Calculated properties

HSE gives the (11-20) surface of rhombohedral ordered Cd0.5Zn0.5S (R3m) (5.9 Å film) a calculated smallest valence-to-conduction band gap at the same k-point of 3.155 eV.
GGA-PBEsol gives cubic ordered Mg0.5Hg0.5In2S4 (F-43m) a formation energy of -0.69 eV/atom.